Calculated properties

According to r²SCAN, trigonal K3CmSb2O6 [P-3m1] has a net magnetisation of 0.00 μB per formula unit.
According to r²SCAN+U, tetragonal molybdenum pentoxide [I-4] has an electron occupation of the 4d subshell per molybdenum atom of 3.5, an EF-referenced center of mass of the occupied Mo 4d partial DOS of -5.35 eV, an electron occupation of the 2p subshell per oxygen atom of 4.8 and an EF-referenced center of mass of the occupied O 2p partial DOS of -4.73 eV.